Computed values

## tetragonal CdAl₂Te₄ in P4/nbm
MACE-MPA-0 (machine-learned potential) results
lowest optical-branch frequency at the BZ center (negative for an imaginary mode): -62.08 1/cm

## tetragonal BaCaSi₄ in I-4m2
GGA-PBEsol results
remark: without LO-TO splitting
highest Γ-point phonon frequency: 467 1/cm

## orthorhombic WAlSe₃S in Amm2
HSE results
volume per atom: 21.7 Å³/atom

## Sc3RuAg2 in P4/mmm, +2% uniaxial strain along [001]
HSEsol results
calculated electronic band gap: 0.00 eV

## cubic RhPTe in P2₁3
r²SCAN results
remark: without LO-TO splitting
highest Γ-point phonon frequency: 368 1/cm

## trigonal VMo₂Co₉ in P-3m1
WC results
N(E) within ~0.4 eV of E_F: 0.963 states/eV per atom

## tetragonal HfCo₂Cu in P4/mmm
PBEsol+DMFT results
maximum PM-phase persistent d-shell moment: 0.335 Bohr magnetons
largest instantaneous d-electron local moment: 1.415 Bohr magnetons
quasiparticle mass enhancement 1/Z: 1.613

## orthorhombic CaScZn₄ in Pmmm, (001) biaxial strain, ε = -1%
GGA-PBEsol results
remark: without LO-TO splitting
highest Γ-point phonon frequency: 244 1/cm

## Ra4Sr2Se3S3 in C2
r²SCAN results
bulk modulus B_0: 40 GPa

## rhombohedral GaAl₃AsSb₃ in R3m
PET-OMat-S+D3(BJ) (machine-learned potential) results
lowest optical-branch frequency at the BZ center (negative for an imaginary mode): 37.14 1/cm

## tetragonal FeRhAl₂ in P4/mmm
HSE results
volume per atom: 12.3 Å³/atom

## PbSi5C6 in Pmm2
HSE results
formation energy per atom: 0.08 eV per atom

## tetragonal TiZnGa₂ in P4/mmm
AM05 results
formation energy per atom: -0.44 eV per atom

## monoclinic bismuth tetratitanate in C2/m, +0.5% [010] uniaxial strain
GGA-PBEsol results
strain-induced change in total energy: 0.224 meV atom⁻¹
uniaxial normal stress (compression negative): 1.193 GPa

## trigonal Na₂BaS₂ in P-3m1
HSE results
calculated electronic band gap: 4.03 eV

## tetragonal BaSrSn₂N₄ in I-4, -0.5% [110] uniaxial strain
HSE results
calculated minimum vertical band gap: 2.283 eV